Calculated properties

Crystal & Space group & Theory & Tc within anisotropic Migdal-Eliashberg theory at the r2SCAN level [K] \\
\hline
Nb2Te & #129 & anisotropic Eliashberg theory in r²SCAN & 10.7 \\